an isolated MgO(210) slab of 14 cation planes built from the B1 (Fm-3m) phase (bare) was studied in r2SCAN+rVV10 (remark: not checked against measurements), where its effective coordination number in cation layer 7 (counted from the surface, mean of both faces) equals 6.0.

Within r2SCAN+rVV10, zinc blende AlN doped with 8.33% Er on the cation sites (stress-free, one quasi-random Al44Er4N48 cell) is found to have a volume per cation site of 21.79 Å³.

Within PBEsol on HSE06 geometries, a C–vacancy defect pair (C_N–V_N) in aluminium nitride (charge +1, spin 1/2, about Cs symmetry, nucleus: Al with 4 N at 1.87 to 1.91 Å, 2.98 Å from the atom with the most spin, mean of 2 alike) (remark: rough, as it's sensitive to the k-mesh; the isotropic part lacks core polarization) is found to have an isotropic ²⁷Al hyperfine coupling a of 9.88 MHz and an axial ²⁷Al hyperfine coupling b (A∥ = a + 2b) of 0.55 MHz.

Within harmonic transition-state theory on optB88-vdW//rev-vdW-DF2, the reaction SiBr2* → SiBr* + Br* on Mo(111) (remark: the same calculation in rev-vdW-DF2 missed its lab check on barriers; a reactant or product has no intact minimum; further bonds break past the saddle) is found to have a log10 of the forward rate constant in s⁻¹ (200 °C) of 12.2, a log10 of the forward rate constant in s⁻¹ (300 °C) of 12.3, a log10 of the forward rate constant in s⁻¹ (400 °C) of 12.3 and a log10 of the reaction probability per collision from the gas (300 °C) of 0.0.